Calculated properties

crystal	symmetry	theory	remark	net spin moment [μB per atom]
Si₄BC₄S	P3m1, #156	r2SCAN+rVV10	-	0.00
elpasolite Cs₂KCoF₆	-	r2SCAN meta-GGA	-	0.00
LuPtAl₂	Cmcm, #63	DFT (PBEsol)	-	0.00
Rb₄PbO₃	Pbca, #61	r2SCAN+rVV10	-	0.00
KZrTiF7	Cmcm	r2SCAN meta-GGA	-	0.00
VFeSb	F4̄3m, #216	r2SCAN+rVV10	-	0.00
WO₃	R3c, #161	r2SCAN+rVV10	-	0.00
RhVO₄	I4₁md, #109	r2SCAN+rVV10	-	0.00
MoReC	P6₃mc, #186	DFT (PBE)	-	0.00
TaNbCr4	F-43m	r2SCAN meta-GGA	-	0.00
MgCoH₃	Pnma, #62	r2SCAN meta-GGA	-	0.00
KAuO₂	Pmmm, #47	DFT (PBE)	-	0.00
BaZn₂Ge₂	I4/mmm, #139	r2SCAN+rVV10	-	0.00
BeMnO₃	Fddd, #70	r2SCAN+U	-	0.00
OsGa	Pm3̄m, #221	DFT (PBE)	-	0.00
Cs₄HgCrCl₈	C2/m, #12	r2SCAN+U	the magnetic order is undecided	0.29
LaI₃	Cmcm, #63	r2SCAN meta-GGA	-	0.00
LiFeO₂	Pnnm, #58	r2SCAN meta-GGA	-	0.00
PdRhTe2	P-3m1	r2SCAN+rVV10	-	0.00
WOCl₃	Immm, #71	r2SCAN+rVV10	-	0.00
MnP₂O₇	C2/m, #12	r2SCAN+U	-	0.00
CaYbH₄	P2₁/m, #11	r2SCAN meta-GGA	-	0.00
K2As4O7	C2	DFT (PBEsol)	-	0.00
KCdAs	P4/nmm, #129	r2SCAN meta-GGA	-	0.00